DFT results

When Mg3Cd4SeTe6 (space group No. 8) (-1% (001) biaxial strain) is calculated with PBEsol+D3, the computed band gap is 1.41 eV. When a sheet of ordered W0.5Mo0.5Te2 (in-plane strain: -1%, biaxial) is calculated with SevenNet-l3i5 (machine-learned potential), the E(ε) − E(0) is 2.323 meV per atom and the mean normal membrane stress (tension positive) is -1.022 N/m.